Calculated properties

DFT-PBE predicts that beryllium tetraboride (BeB4) [Pnnm] (spin-restricted) has a G of 141 GPa and a Young's modulus of 345 GPa.
DFT-HSE06 gives Y4SbO4Br [Cmmm] a calculated band-gap energy of 2.0 eV.